* pyrochlore O7Pr2Pt2: r2SCAN+rVV10 (remark: 4f levels left out) theoretical electronic band gap 1.3 eV
* rhombohedral As4BaCs4O12Sr3 [R3, No. 146]: DD-r2SCANH with spin-orbit coupling theoretical electronic band gap 6.6 eV